Calculated properties

## Ba2Pt3AgBi4 (P-4m2, #115)
r²SCAN+rVV10 results
colour CIELAB (L*): 71
colour CIELAB (a*): 0.00
colour CIELAB (b*): -3
colour CIELAB (C*): 3